an isolated pair of neutral Li and Ta atoms (lowest electronic state found, spin-unrestricted) was studied in scalar-relativistic r²SCAN, where its net number of unpaired spins (0.45 Å apart) equals 0.00, its net number of unpaired spins (0.5 Å apart) equals 0.00, its net number of unpaired spins (0.6 Å apart) equals 0.00, its net number of unpaired spins (0.7 Å apart) equals 0.00, its net number of unpaired spins (0.8 Å apart) equals 0.00 and its net number of unpaired spins (0.9 Å apart) equals 0.00.
an isolated pair of neutral Li and Re atoms (lowest electronic state found, spin-unrestricted) was studied in scalar-relativistic PBE0 (remark: unlike r2SCAN's), where its net number of unpaired spins (0.9 Å apart) equals 2, its net number of unpaired spins (1 Å apart) equals 2 and its net number of unpaired spins (1.5 Å apart) equals 4.
a neutral In atom interacting with a neutral Sb atom in vacuum (lowest electronic state found, spin-unrestricted) was studied in scalar-relativistic LDA (remark: unlike r2SCAN's), where its net number of unpaired spins (2.2 Å apart) equals 0.00.
a neutral Na atom interacting with a neutral Y atom in vacuum (lowest electronic state found, spin-unrestricted) was studied in scalar-relativistic MP2 (remark: unlike r2SCAN's), where its net number of unpaired spins (0.6 Å apart) equals 0.00, its net number of unpaired spins (1 Å apart) equals 2, its net number of unpaired spins (1.1 Å apart) equals 2, its net number of unpaired spins (1.2 Å apart) equals 2, its net number of unpaired spins (1.3 Å apart) equals 2 and its net number of unpaired spins (3 Å apart) equals 2.
Within scalar-relativistic LDA, an isolated pair of neutral Li and Rh atoms (lowest electronic state found, spin-unrestricted) (remark: unlike r2SCAN's) is found to have a net number of unpaired spins (1.5 Å apart) of 0.00.
a neutral Hg atom interacting with a neutral Tl atom in vacuum (lowest electronic state found, spin-unrestricted) was studied in scalar-relativistic r²SCAN, where its net number of unpaired spins (0.45 Å apart) equals 1, its net number of unpaired spins (0.5 Å apart) equals 1, its net number of unpaired spins (0.6 Å apart) equals 3, its net number of unpaired spins (0.7 Å apart) equals 1, its net number of unpaired spins (0.8 Å apart) equals 1 and its net number of unpaired spins (0.9 Å apart) equals 1.
Within scalar-relativistic MP2, a neutral S atom interacting with a neutral La atom in vacuum (lowest electronic state found, spin-unrestricted) (remark: unlike r2SCAN's) is found to have a net number of unpaired spins (1.1 Å apart) of 1.
Within scalar-relativistic PBE0, an isolated pair of neutral Mg and Sr atoms (lowest electronic state found, spin-unrestricted) (remark: unlike r2SCAN's) is found to have a net number of unpaired spins (0.7 Å apart) of 2, a net number of unpaired spins (0.8 Å apart) of 2, a net number of unpaired spins (0.9 Å apart) of 2, a net number of unpaired spins (1 Å apart) of 2 and a net number of unpaired spins (2.8 Å apart) of 0.00.
an isolated pair of neutral Li and Ru atoms (lowest electronic state found, spin-unrestricted) was studied in scalar-relativistic r²SCAN, where its net number of unpaired spins (1.5 Å apart) equals 3, its net number of unpaired spins (1.6 Å apart) equals 3, its net number of unpaired spins (1.8 Å apart) equals 3 and its net number of unpaired spins (2 Å apart) equals 3.
a neutral Cd atom interacting with a neutral W atom in vacuum (lowest electronic state found, spin-unrestricted) was studied in scalar-relativistic LDA (remark: unlike r2SCAN's), where its net number of unpaired spins (1.1 Å apart) equals 2 and its net number of unpaired spins (1.8 Å apart) equals 4.
a neutral O atom interacting with a neutral Tc atom in vacuum (lowest electronic state found, spin-unrestricted) was studied in scalar-relativistic r²SCAN, where its net number of unpaired spins (1 Å apart) equals 1, its net number of unpaired spins (1.1 Å apart) equals 1, its net number of unpaired spins (1.2 Å apart) equals 1, its net number of unpaired spins (1.3 Å apart) equals 1, its net number of unpaired spins (1.4 Å apart) equals 1 and its net number of unpaired spins (1.5 Å apart) equals 5.
Within scalar-relativistic r²SCAN, a neutral Zn atom interacting with a neutral Ag atom in vacuum (lowest electronic state found, spin-unrestricted) is found to have a net number of unpaired spins (1.3 Å apart) of 1, a net number of unpaired spins (1.4 Å apart) of 1, a net number of unpaired spins (1.5 Å apart) of 1, a net number of unpaired spins (1.6 Å apart) of 1, a net number of unpaired spins (1.8 Å apart) of 1 and a net number of unpaired spins (2 Å apart) of 1.